Computed values

| Crystal | Space group | Theory | Result |
|---|---|---|---|
| zinc blende MgTe | - | derived from r²SCAN+rVV10, and from the RPA on the lowest face (on RPBE's orbitals, with r²SCAN+rVV10's relaxation) | Griffith fracture toughness KIc from the RPA surface energy 0.177 MPa √m |
| Ge5Se7 | C2/m | r²SCAN+rVV10 | total magnetic moment per atom 0.00 Bohr magnetons per atom |